Computed values

formula & case & theory & remark & core-level C 1s binding-energy shift (relative to C bonded to 3 H and N in gaseous Sn(NMe2)4) [eV] \\
\hline
α-cristobalite SiO2(101) with 4.9 single silanols per nm² & C atom (in C6H17N3Sn; bonded to 3 H and N; one of 5 alike) of the adsorbed product of the step O-Sn(NMe2)3* + H → O-Sn(NMe2)2(NMeCH2)* + H2 (earlier: Sn(NMe2)4 binds at O-H and loses NMe2 as HNMe2), coverage 0.61 per nm² & HSE06 ΔSCF on r2SCAN+rVV10 geometries & not checked against measurements; the product may have lower forms & 0.56 \\